First-principles data

GGA-PBEsol predicts that B2 Fe1 Ni2 (space group C2/m, monoclinic) has a volume of 8.5 Å³/atom.

HSE gives the (010) surface plane of Bi2 O4 Zn1 (space group C2/m, monoclinic) (thickness t = 6.8 Å) an ionization energy of 6.21 eV.

DFT-LDA gives the (001) surface plane of Ag1 Bi1 Sn2 (space group Cmcm, orthorhombic) (thickness t = 17.1 Å) a density of states within about 0.2 eV of the Fermi level of 0.478 states/eV per atom.

HSEsol gives the (110) surface plane of Fe1 Pt2 (space group I4/mmm, tetragonal) (thickness t = 9.6 Å) a work function of 5.01 eV.

r²SCAN gives the (11-20) surface plane of cobalt aluminide (CoAl) (space group P3m1, trigonal) (thickness t = 5.3 Å) a largest spin moment on one atom of 1.914 μB.

HSE predicts that a Cu substitutional on Ag (Cu_Ag) in Ag1 Au1 Mg1 Ti1 (space group F-43m, cubic) (1 out of 8) has a substitution energy of -0.12 eV.

HSE predicts that the (11-20) surface plane of Ir1 Sr2 Zn1 (space group R3m, rhombohedral) (thickness t = 15.1 Å) has a density of states within about 0.2 eV of the Fermi level of 0.567 states/eV per atom.

r²SCAN predicts that the (100) surface plane of B1 Ir2 Zn2 (space group P4/mbm, tetragonal) (thickness t = 8.5 Å) (remark: doubtful) has a density of states within about 0.2 eV of the Fermi level of 0.391 states/eV per atom.

r²SCAN+rVV10 gives a sheet of HfS2 (space group R-3m) (1 layer) a mean electron mass of 0.45 m_e.

r²SCAN+rVV10 gives a freestanding sheet of Pb1 Se2 Sn1 (space group R3m, rhombohedral) (2-layer stack) a cleavage energy of 1.06 J/m2.

rev-vdW-DF2 gives Pd3Au3Cu2 (space group Immm) (remark: doubtful: it includes the strain energy of another functional's geometry) an energy of formation of -0.12 eV/atom.

r²SCAN predicts that a Pb substitutional on Ge (Pb_Ge) (site 3 of 4) in C1 Ge1 Si1 (space group P1, triclinic) (1 out of 8) has a substitution energy of 1.34 eV.